When the Nb-Co-Ir compound Nb4Co3Ir (#139) is calculated with RPA@r2SCAN, the mixing energy relative to NbIr and NbCo in the P4/mmm structure is 12.05 meV per atom.